With r2SCAN+rVV10, we obtain for a Fm3̄m TiN (100)/R3̄m KErS₂ (101̄4) junction a shortest distance across of 2.46 Å and an interface dipole of 0.156 eV.

Calculations on a Gd contact to AlP (110) with r2SCAN with HSE06 band edges (remark: this method failed a lab check: a barrier's change between two contacts on one III–V crystal; this method failed a lab check: a barrier's change between two nitrides or other such compounds on Si or Ge; 4f levels left out) yield an electron barrier of 0.475 eV and a hole barrier of 1.78 eV.

With r2SCAN with HSE06 band edges, we obtain for HfPd on amorphous HfO2 (remark: a learned potential made the glass; doubtful) a hole barrier of 4.32 eV.

With r2SCAN+rVV10, we obtain for a P6₃/mmc WS₂ (0001)/P4₂/mnm MgF₂ (101) junction a work of separation of 0.289 J/m², a shortest distance across of 2.99 Å and an interface dipole of -0.105 eV.

Calculations on a Pnnm PtO₂ (100)/Pnma MoO₃ (100) junction with r2SCAN+rVV10 yield a work of separation of 0.336 J/m², a shortest distance across of 2.00 Å and an interface dipole of 0.294 eV.

Calculations on F-43m BP(100) on P4/nmm LaOF(001), fit 2 with r2SCAN+rVV10 with HSE06 band edges yield a valence offset (film less substrate) of 3.50 eV and a conduction offset (film less substrate) of -0.943 eV.

With r2SCAN+rVV10, we obtain for a R3̄c Al₂O₃ (112̄3)/P4₂/mbc SeO₂ (100) junction a work of separation of 0.552 J/m², a shortest distance across of 1.88 Å and an interface dipole of 2.05 eV.

Calculations on P42/nmc Zn3P2(100) on I-42d CuInS2(110) with r2SCAN+rVV10 with HSE06 band edges yield a valence offset (film less substrate) of 0.598 eV and a conduction offset (film less substrate) of 0.581 eV.